1. Ga-Zn-O in the amorphous phase (Ga:Zn at. ratio 1:2), O atom (bonded to 1 Ga and 2 Zn; 2.51 Å from the defect) at interstitial H (charge -1; as a hydroxyl; nearest metals Zn at 2.5 Å, Zn at 2.6 Å, Ga at 2.7 Å, Zn at 2.7 Å and Ga at 2.7 Å): r2SCAN (remark: such values missed their lab check; a learned potential made the glass; metals trap two of the electrons, and in HSE06 such forms are almost never as stable as charge +1; includes a lasting rearrangement of the glass) electric quadrupole coupling constant C_Q of the O-17 nucleus 4.50 MHz, EFG asymmetry parameter η 0.25
2. 4H-SiC, complex of P incorporated on the Si sublattice and Cl incorporated on the C sublattice, 4H polytype, charge +2, on the C site with 4 Si at 1.89 Å and the Si site with 4 C at 1.89 to 1.90 Å, atom: Cl with 3 Si at 2.24 to 2.28 Å and 1 P at 2.74 Å, part of the defect: r2SCAN ΔSCF (remark: such values missed their lab check, which had only other elements) Cl 2p XPS chemical shift vs. Cl on the C site (q = +3) -0.91 eV, Cl 2p initial-state CLS vs. Cl_C (q = +3) -0.99 eV, final-state relaxation contribution to the Cl 2p BE shift (reference: Cl on the C sublattice at charge +3) 0.08 eV
3. alpha-Al2O3 (R-3c), complex of Hf incorporated on the Al sublattice and Hf incorporated on the Al sublattice, charge 0, spin 1, about Ci symmetry, nucleus: Al with 6 O at 1.84 to 1.99 Å, 3.27 Å from the atom with the most spin, mean of 2 alike: DD-PBE0 on HSE06 geometries (remark: the ground state is unsure) ²⁷Al nuclear quadrupole coupling constant (NQCC) -3.00 MHz, spin-up minus spin-down electron count in the atom's Voronoi cell 0.005 electrons
4. adsorbate-free GaAs(001) with the c(4×4)α structure, reaction Sb(CH3)3(g) → Sb(CH3)2* + CH3* (dissociative adsorption; Sb(CH3)2 goes to the Ga atom and CH3 to the As atom) at the two atoms of one dimer (bare Ga and bare As), for the centre dimer of a block in a cell of 1.28 nm²: rev-vdW-DF2//r2SCAN+rVV10 (remark: r2SCAN+rVV10 missed its lab check on barriers; a lower path may exist) activation barrier relative to the adsorbed state 2.15 eV, transition-state energy relative to the separated reactants 1.19 eV, barrier for the reverse reaction 2.14 eV
5. bare Co(0001), surface Co atom (bonded to 9 Co, and to Cl of the adsorbate; 0.1 Å above the adsorbate-free surface's top heavy atom; one of 4 alike) beside intact adsorbed MoOCl4, coverage 1.19 per nm²: RPBE ΔSCF on r2SCAN+rVV10 geometries (remark: its lab check passed, but had no case like this; its calibration, in a metal, may not carry over; at best metastable, as a reacted form is lower; about the mean of a spin-split line) Co 2p3/2 core-level binding energy relative to EF (calibrated against one experimental peak) 778.08 eV
6. V-doped (11-22)[1-100] symmetric tilt GB in hcp Ru, Γ = 1/0.95 atoms/nm²: r2SCAN (remark: not checked against measurements; the host has moments that may be an artifact) E_seg^FS (substitutional site in bulk Ru → most stable site on either fracture surface, negative = bound) -0.44 eV
7. AlNi3 (Pm-3m), L1_2 phase, under uniaxial tensile stress along [100]: PBEsol lateral strain normal to both the tensile axis and [010] at 1% elongation -0.4 %, lateral strain normal to both the tensile axis and [010] at 2.5% elongation -0.9 %, lateral strain normal to both the tensile axis and [010] at 5% elongation -1.7 %, lateral strain normal to both the tensile axis and [010] at 7.5% elongation -2.4 %, lateral strain normal to both the tensile axis and [010] at 10% elongation -3.0 %
8. short-circuited W(110)/Pca2_1-Hf0.5Zr0.5O2(001)/W(110) heterostructure, 8 cation planes thick, ordered alloy, bcc W strained to fit the film, abrupt single-domain model, polarization counted from cubic fluorite, polarized from bottom to top, one added O atom between cation planes 5 and 6 from the bottom, one per 79 Å², neutral cell, planes counted from the interface the polarization points away from: r2SCAN+rVV10 (remark: not checked against measurements) layer-averaged cation Bader charge (cation layer 7) 2.67 e, layer-averaged cation Bader charge (cation layer 8) 2.36 e
9. uncovered (110) face of tungsten, surface W atom (bonded to 10 W, and to C and Al of the adsorbate; 0.1 Å above the adsorbate-free surface's top heavy atom; one of 2 alike) beside intact adsorbed AlMe3, coverage = 0.88/nm2: PBEsol ΔSCF on r2SCAN+rVV10 geometries (remark: its lab check passed, but had no case like this; at best metastable, as a reacted form is lower) W 4f7/2 core-level binding energy relative to EF (calibrated against one experimental peak) 31.25 eV, W 4f7/2 relative binding energy (substrate line set to zero) -0.14 eV
10. Si2H6 adsorbed on hydroxylated bixbyite In2O3(111), with 3.4 bridging OH per nm², coverage 0.56 per nm², intact: HSE06-D3//r2SCAN+rVV10 (remark: not checked against measurements; at best metastable, as a reacted form is lower in r2SCAN+rVV10; a bond of the surface opens) adsorption energy E_ads (negative = exothermic) -0.94 eV
11. the gas-phase protolysis Sn(OH)2Cl2 + H2O → Sn(OH)3Cl + HCl: transition-state theory with Eckart tunneling on ωB97M-V//ωB97X-D3(BJ) (remark: this method missed its lab check on rates) log₁₀ reaction probability per collision (100 °C, high-pressure limit) -10.7, log₁₀ reaction probability per collision (200 °C, high-pressure limit) -9.5, log₁₀ reaction probability per collision (300 °C, high-pressure limit) -8.7, log₁₀ reaction probability per collision (400 °C, high-pressure limit) -8.1
12. gaseous Cr(CO)4(N2)⁺, quartet, cation of: tetracarbonyl(dinitrogen)chromium: ωB97X-D3(BJ) (remark: a ground state's spin is unsure) ZPE 1.048 eV
13. substitutional Sn on an In site with added F near the amorphous HfO2/amorphous In2O3 interface, distance from interface 1 into the amorphous In2O3: 6.6 Å: HSE06 (remark: one site in one model; a metastable level; the glass itself may hold the carrier; the passivant doesn't stay bonded at the defect; includes a wider rearrangement of the stack; this method missed its lab check) +1/0 trap level above the valence band edge of amorphous In2O3 1.37 eV
14. In-Zn-O in the amorphous phase (In:Zn at. ratio 5:1), O atom (neighbours In at 2.06 Å (which has 6 O), In at 2.09 Å (5 O), In at 2.11 Å (6 O); 2.67 Å from the defect) at an O vacancy with one H 3.7 Å away (charge -1; as H on metal; the missing O was bonded to 3 In; the metals nearest to the vacant site are In at 1.9 Å, In at 2.0 Å, In at 2.4 Å, In at 2.7 Å and Zn at 4.0 Å): r2SCAN ΔSCF (remark: not checked against measurements; a learned potential made the glass; the structure isn't a minimum in HSE06; it may ionize in a larger cell; metals trap two of the electrons, and in HSE06 such forms are almost never as stable as charge +1; without the cell's charged background, about 0.2 eV higher per unit of positive charge) O 1s BE shift vs. mean O BE of the defect-free film -0.93 eV
15. beta-Ga2O3, complex of S incorporated on the O sublattice and N incorporated on the O sublattice, charge state +3, at the O site coordinated by 3 Ga at 1.84–1.94 Å: r2SCAN (remark: such values missed their lab check, which had only other elements) initial-state Ga 2p BE shift vs. pristine bulk (one atom at 2.5 Å from the defect center, lower-valued of 2 distinct environments there) 1.15 eV, Ga 2p BE shift vs. defect-free bulk in the initial-state approximation (single atom 2.5 Å from the defect centre, higher-valued of 2 environments at this distance) 1.61 eV, Ga 2p binding energy shift relative to defect-free bulk in the initial-state approximation (single atom 2.6 Å from the defect centre) 1.96 eV, Ga 2p binding energy shift relative to defect-free bulk in the initial-state approximation (single atom 2.8 Å from the defect centre) 1.05 eV, Ga 2p binding energy shift relative to defect-free bulk in the initial-state approximation (single atom 3.2 Å from the defect centre) 1.31 eV, Ga 2p binding energy shift relative to defect-free bulk in the initial-state approximation (single atom 3.4 Å from the defect centre) 1.13 eV
16. unpassivated Al(111) surface, reaction TiCl3* → TiCl2* + Cl* (further dissociation; following TiCl4 → TiCl3* + Cl*; the grafted Ti is bonded to three Al of the surface), 1.10 nm² surface cell: transition-state theory on r2SCAN+rVV10 (remark: not checked against measurements; a lower path may exist) common logarithm of the rate constant in s⁻¹ for going from the path's initial state over the barrier at 100 °C 5.6, common logarithm of the rate constant in s⁻¹ for going from the path's initial state over the barrier at 200 °C 7.1, common logarithm of the rate constant in s⁻¹ for going from the path's initial state over the barrier at 300 °C 8.1, common logarithm of the rate constant in s⁻¹ for going from the path's initial state over the barrier at 400 °C 8.8